Computed values

compound; symmetry; case; functional; remark; result
rhombohedral PbFe2ZrO6; R3; -; DFT (PBE); -; largest spin moment on one atom 3.740 μB
FeB-type HfSi; -; under uniaxial strain of -1% in the [100] direction; rev-vdW-DF2; -; "density of states within about 0.2 eV of the Fermi level 0.212 states/eV per atom; energy relative to the unstrained cell 1.022 meV/atom; uniaxial stress, positive in tension -1.857 GPa"
orthorhombic Cs2MnS2; Ibam; -; r2SCANh; -; calculated band gap 2.94 eV
LaFeAl2O6; R32; -; DFT (PBE); not the ground state; "hole mass (harmonic mean over directions) 1.267 m_e; largest spin moment on one atom 3.925 μB"
CdMgHg2STe3; Amm2; -; SCAN; doubtful: it includes the strain energy of another functional's geometry; formation energy -0.46 eV per atom
NiSe; R-3m; -; PBE+U; -; magnetic moment 0.00 μB per atom
TeMoO6; Pmm2; -; DFT (PBEsol); -; volume 13.7 Å³ per atom
Zn2Pb; Fd-3m; -; DFT (PBE); -; "density 8.880 g/cm³; mean distance to the nearest neighbour 2.979 Å; lattice constant a 7.967 Å; mean distance from the Zn site to its 6 nearest neighbours 2.817 Å"
tetragonal GeSb2Se4; I-4m2; -; PW91; without LO-TO splitting; highest zone-center phonon 133 cm⁻¹
tetragonal Fe6CoPt; P4/mmm; +1% biaxial strain parallel to (001); PET-OMat-S (machine-learned potential); -; volume 12.4 Å³ per atom
rhombohedral CoNi4Si10; R-3m; under uniaxial strain of +0.75% in the [0001] direction; GFN1-xTB (tight binding); -; volume 14.7 Å³ per atom
tetragonal Ba2CaWO6; I4/m; -; DFT (PBEsol); -; electron effective mass 0.81 electron masses
orthorhombic HfZrN2; Pmmn; -; PBE+rVV10L; doubtful: it includes the strain energy of another functional's geometry; energy relative to the P-6m2 order -1.413 meV/atom
orthorhombic MgCdSSe; Pmm2; -2% biaxial strain parallel to (001); DFT (PBEsol); -; static dielectric constant 8.4
trigonal PbSi3C3Sn; P3m1; -; DFT (PBEsol); -; density of states within about 0.2 eV of the Fermi level 0.217 states/eV per atom
trigonal Cd3Se2Te; P3m1; -; DFT (PBEsol); doubtful: the gap is so narrow that the bands may be crossed or inverted; calculated smallest direct gap 0.028 eV